According to r2SCAN+rVV10, GdCsTeS in P-6m2 has a mean spins with what they induce (Gd) of 7 μB.
According to DFT-r2SCAN, AuTiHf$_2$N in P4/mmm has a net magnetic moment of 0.00 μB per atom.
According to DFT-r2SCAN, GaRhVLi in F-43m has a mean electron effective mass of 0.66 electron masses.
At the r2SCAN shifted to the HSE06 gap level, Ag$_3$BS$_3$ in C2/c shows a computed onset above band gap of 0.51 eV, an onset of direct absorption at 10 per μm of 3.08 eV, a direct absorption at 589 nm of 0.00 per μm and an efficiency of an ideal solar cell 0.5 μm thick by direct absorption of 8.4 %.
At the DFT-r2SCAN level, Mg$_2$BaGe in P4/nmm (remark: elastically unstable) shows an elastic constant (C11) of 66.8 GPa, an elastic constant (C12) of 14.9 GPa, an elastic constant (C13) of 19.6 GPa, an elastic constant (C33) of 60.8 GPa, an elastic constant (C44) of -17.7 GPa and an elastic constant (C66) of 29.5 GPa.
At the r2SCAN+U level, Na3Fe(CO3)(PO4) in P21/m shows a mean spins with what they induce (Fe) of 4 μB.
At the DFT-HSE06 level, VLiRb$_2$Br$_6$ in C2/m shows a sizes of the largest moments within atomic spheres (V) of 1.83 μB.
According to r2SCAN shifted to the HSE06 gap, monoclinic cupric fluoride has a refractive index at long wavelengths of 1.62, an electronic permittivity of 2.62, a refractive index at 589 nm of 1.64, a birefringence at long wavelengths of 0.115, a birefringence at 589 nm of 0.126 and a Abbe number of 32.
At the r2SCAN+rVV10 level, Sn$_2$SeBrCl in P2/c shows a distance to the next valence band of 1.10 eV.
According to DFT-r2SCAN, Ti2RuIr in Fm-3m has a site moments (Ru) of 0.12 μB and a site moments (Ir) of 0.06 μB.
At the DFT-r2SCAN level, Al$_3$Pt$_4$Zr$_2$ in Cmce shows a states at Fermi level with spin-orbit coupling of 0.51 per eV per atom and a cohesive energy with spin-orbit coupling of 5.84 eV/atom.
According to DFT-r2SCAN, Zn$_8$AuAg$_4$ in Pmm2 has an electrons per atom (filled shells, Ag 4d) of 9.9, a band centre from the Fermi level (filled shells, Ag 4d) of -5.42 eV, an electrons per atom (filled shells, Au 5d) of 9.8, a band centre from the Fermi level (filled shells, Au 5d) of -4.91 eV, an electrons per atom (filled shells, Zn 3d) of 10 and a band centre from the Fermi level (filled shells, Zn 3d) of -7.89 eV.
At the DFT-r2SCAN level, Cs3NaZn2F8 in P-3m1 shows a mean Bader basin volume (Cs) of 34.3 Å³, a mean Bader basin volume (Na) of 8.2 Å³, a mean Bader basin volume (Zn) of 11.3 Å³ and a mean Bader basin volume (F) of 17.1 Å³.
At the r2SCAN+U level, CoS$_2$O$_8$ in P1 shows a gap slope with pressure of -63.6 meV/GPa, a computed gap slope with log volume of 1.95 eV, a computed least direct gap slope with log volume of 2.03 eV, a log moment slope with log volume of 0.05 and a hydrostatic bulk modulus of 30.6 GPa.
According to DFT-r2SCAN, MgRh5Zn4 in P4/mmm has a nearest neighbours (Rh–Zn) of 2.58 Å and a nearest neighbours (Mg–Rh) of 2.67 Å.
According to DFT-r2SCAN, BaS$_3$O$_9$ in P2$_1$ has an electron density of states mass of 11 m_e, an effective density of conduction states at 300 K of 9.3e+20 per cm³, a distance to the next conduction band of 0.00 eV, a hole mass of 44 m_e, a hole density of states mass of 21 m_e and an effective density of valence states at 300 K of 2.4e+21 per cm³.
According to DFT-r2SCAN, CuVP$_2$O$_8$ in P2$_1$/m has an electron density of states mass of 6.5 m_e, an effective density of conduction states at 300 K of 4.2e+20 per cm³, a distance to the next conduction band of its spin of 0.00 eV, a hole mass of 7.0 m_e, a hole density of states mass of 6.8 m_e and an effective density of valence states at 300 K of 4.5e+20 per cm³.
At the r2SCAN+rVV10 level, PaGaRbBr$_6$ in P-31c shows a distance to the next valence band of its spin of 0.00 eV and a distance to the valence top of the other spin of 1.44 eV.
At the r2SCAN+rVV10 shifted to the HSE06 gap level, La$_4$N$_2$S$_3$ in C2/m shows a refractive index at 589 nm (perpendicular to the bc plane) of 2.57, a refractive index at 589 nm (along c) of 2.58 and a refractive index at 589 nm (along b) of 2.59.
According to r2SCAN+U, Cr$_2$CeK$_3$O$_8$ in Cm has an energy above hull of 102 meV/atom and a density of 3.53 g/cm³.
At the DFT-r2SCAN level, Pt$_4$RhNi$_5$ in P4/mmm shows a colour CIELAB (L*) of 87, a colour CIELAB (a*) of 1, a colour CIELAB (b*) of 2 and a colour CIELAB (C*) of 3.
At the DFT-r2SCAN level, ZnIrY$_2$ in Fm-3m shows a states at the Fermi level per eV per atom of its element (Y 4d) of 0.53, a states at the Fermi level per eV per atom of its element (Ir 5d) of 0.31 and a states at the Fermi level per eV per atom of its element (Zn 3d) of 0.011.
According to DFT-r2SCAN, NaEuSiO4 in Pnma has an electron density of states mass of 12 m_e, an effective density of conduction states at 300 K of 1e+21 per cm³, a distance to the next conduction band of its spin of 0.00 eV, a distance to the conduction bottom of the other spin of 3.77 eV, a hole mass of 2.5 m_e and a hole density of states mass of 1.9 m_e.
At the DFT-r2SCAN level, Al$_4$CaBa in P-3m1 shows a volume of 23.6 Å³ per atom.